* monoclinic SrAuO2 [C2/m], -1% uniaxial strain along [010]: MS-B86bl calculated band gap 1.77 eV
* MgCdHg2Se4 [P3m1], P3m1 order with 20% unlike pairs: M06-SX calculated band gap 0.91 eV
* orthorhombic NbNi [Pmma]: LDA calculated band gap 0.00 eV
* cubic Fr2AgBr6 [Fm-3m]: mBEEF calculated band gap 0.00 eV
* hexagonal VGa2 [P6222]: PBEsol+DMFT calculated band gap 0.00 eV
* stannite copper cadmium germanium selenide: r²SCAN0 calculated band gap 1.76 eV [experiment: band gap = 1.29 eV (stannite, 300 K, indirect)]
* MnCr2SnO6 [R3]: HSE calculated band gap 3.21 eV
* tetragonal Y2Ni3InGe4 [P-4m2]: HSE calculated band gap 0.00 eV
* triclinic C38H52N2S2 [P-1]: r²SCAN+D3(BJ) (remark: doubtful: the cell isn't fully relaxed) calculated band gap 1.91 eV
* hexagonal TiAgGa [P63/mmc], +1.5% biaxial strain in the (0001) plane: HSE calculated band gap 0.00 eV
* cubic ordered Ta0.25Nb0.75B [Pm-3m]: LDA calculated band gap 0.00 eV
* orthorhombic Mn5CuGe2 [Amm2], -2% uniaxial strain along [010]: HSE calculated band gap 0.00 eV